Compound; Symmetry; Case; Functional; Remark; Rigid ΔW_sep per P atom (doped minus pure crystal) [eV]; Maximum traction under rigid separation (estimated at the r2SCAN peak-traction opening) [GPa]; Relative change in peak traction compared with the pure crystal, estimated at the r2SCAN peak opening [%]
Cu (copper); #225; cleavage through a sheet of P on Cu sites in the (111) plane, 4.52 P per nm² or 1 per 4 primitive cells of the plane, neutral cell, cut between atomic planes 2.06 Å apart; r²SCAN+rVV10 on r²SCAN geometries; not checked against measurements; -0.96; 19.8; -17.8